Simulation summary

| crystal | system | method | remark | stable charge across the gap of GaAs [e] |
|---|---|---|---|---|
| arsenic dangling bond with two Ga neighbours and one Al neighbour plus an added H atom, near an Al2O3/GaAs(001) (As-terminated) interface | 1.0 Å into the GaAs from interface 2, the lower As-terminated (001) face of GaAs against Al2O3 | r²SCAN | one site in one model; shallow levels aren't counted; a lower structure may be missing | 0.00 |